First-principles data

r2SCAN+rVV10 predicts that C11H9F2NO2 (space group #2) has a N 2p orbital occupancy per atom of 3.6, a centre of gravity of the occupied N 2p states with respect to the top of the valence band of -6.15 eV, a F 2p orbital occupancy per atom of 5.2 and a centre of gravity of the occupied F 2p states with respect to the top of the valence band of -6.06 eV.
r²SCAN predicts that YbZrSi2O7 (space group #5) has an Yb 5d orbital occupancy per atom of 0.8, a centre of gravity of the occupied Yb 5d states with respect to the top of the valence band of -7.28 eV, an Yb 4f orbital occupancy per atom of 13.8, a centre of gravity of the occupied Yb 4f states with respect to the top of the valence band of -0.07 eV, a Zr 4d orbital occupancy per atom of 1.7 and a centre of gravity of the occupied Zr 4d states with respect to the top of the valence band of -7.72 eV.
r²SCAN gives Ti5Ru6Ga (space group #71) a Ga 4p orbital occupancy per atom of 2.4 and an EF-referenced center of mass of the occupied Ga 4p partial DOS of -3.47 eV.
r²SCAN predicts that AgRh2F11 (space group I4/mcm) has an Ag 4d orbital occupancy per atom of 9.7, an EF-referenced center of mass of the occupied Ag 4d partial DOS of -0.89 eV, a Rh 4d orbital occupancy per atom of 6.4, an EF-referenced center of mass of the occupied Rh 4d partial DOS of -4.55 eV, a F 2p orbital occupancy per atom of 5.5 and an EF-referenced center of mass of the occupied F 2p partial DOS of -3.64 eV.